Simulation summary

| Compound | Case | Method | Remark | Result |
|---|---|---|---|---|
| ruthenium (Ru) | diffusion of the Ti_Ru-v_Ru complex, path: the lowest for long-range travel | r2SCAN | - | migration barrier 2.27 eV |
| reduced-density amorphous InGaZnO4 (ρ = 5.24 g cm⁻³) | O vacancy (charge +1; the missing O was bonded to 2 In and 1 Ga; nearest metals In at 2.4 Å, In at 2.5 Å, Ga at 3.1 Å, Ga at 3.1 Å and In at 3.5 Å) | LAK on r2SCAN geometries | not checked against measurements; a learned potential made the glass; this form is never the stable one in HSE06 | standard deviation of the whole ESR pattern from In, Ga and H hyperfine splittings 79.8 mT; standard deviation of the whole ESR pattern from In, Ga and H hyperfine splittings (without the nucleus that adds most) 16.8 mT; participation ratio of the spin (as a share of a cell of about 170 atoms) 0.036 |